Within r2SCAN+U, orthorhombic CoPO₄ (C222₁, No. 20) is found to have a calculated least direct gap of 1.53 eV.